HSE06 ΔSCF on r2SCAN+rVV10 geometries predicts that a surface Hf atom (bonded to 6 O, and to Ru of the adsorbate; 1.6 Å below the adsorbate-free surface's top heavy atom) beside the adsorbed product of the step O-H* + Ru(EtCp)(dmpd) → O-Ru(EtCp)* + Hdmpd (dmpd = 2,4-dimethylpentadienyl) on hydroxyl-covered monoclinic HfO2(-111) with OH densities of 2.3 nm⁻² (terminal) and 2.3 nm⁻² (bridging) (coverage 0.76 per nm²) (remark: its lab check passed, but had no case like this; the product may have lower forms; less sure for a transition metal in a compound) has a Hf 4f7/2 binding energy shift relative to the substrate peak of -0.29 eV.